β-diarsenic tritelluride
functional: r²SCAN+rVV10
density: 6.24 g/cm³
energy above competing phases: 17 meV/atom
cohesive energy: 2.72 eV/atom
measured: As2Te3 (C2/m): cohesive energy = 2.64 eV per atom (heats of formation); As2Te3 (monoclinic, C2/m): density = 6.25 g/cm³

Zr2Te3 (space group R-3), (0001)-oriented surface
functional: r2SCAN meta-GGA
work function: 3.49 eV

Zn4Se3S (space group R3m), (11-23)-oriented surface
functional: r²SCAN+rVV10
surface energy: 0.73 J/m²

RhNbO4 (space group C2/m)
functional: r2SCAN meta-GGA
density: 5.52 g/cm³
energy above competing phases: 55 meV/atom
cohesive energy: 5.90 eV/atom

luzonite-type InGa3P4 (space group P-43m)
functional: r²SCAN+rVV10
energy of formation: -0.45 eV per atom

Sc2SiS (space group I41/amd), temperature: 300, grain: 20
functional: r²SCAN+rVV10
share of the heat-carrying phonons' scattering that is by four-phonon collisions at 300 K by the Boltzmann equation in r2SCAN: 11.0 %
free path beyond which half of the heat is carried at 300 K by the Boltzmann equation in r2SCAN: 44.1 nm

caesium hypophosphite (space group Pnma)
functional: QSGW
calculated band gap: 10.42 eV

X2 phase yttrium oxyorthosilicate
functional: a photodiode's simulation (drift-diffusion, with HSE06's gap and AMSET on r²SCAN's bands)
bandwidth-efficiency product: 0.00 GHz
quantum efficiency at 193 nm: 0.00 %